a W2GeSi3(010) slab in Amm2 (film thickness 9.2 Å) was studied in PW91 (remark: doubtful: it includes the strain energy of another functional's geometry), where its γ_surf equals 2.01 J m-2.

Ta2VN3 in P-62m was studied in PBE (remark: doubtful: it includes the strain energy of another functional's geometry), where its formation enthalpy equals -1.21 eV/atom.